According to DFT-r2SCAN, Fe<sub>4</sub>Ir (I4/m, #87) has a bulk modulus B of 206 GPa.

At the r2SCAN+U+rVV10 shifted to the HSE06 gap level, Ti<sub>3</sub>IBr<sub>7</sub> (P1, #1) shows a refractive index at 589 nm at 28° to the c axis of 1.92, a RI at 589 nm (vibration direction 56° from b) of 2.13 and a real part of the refractive index at 589 nm with the electric field 14° off the a axis of 2.19.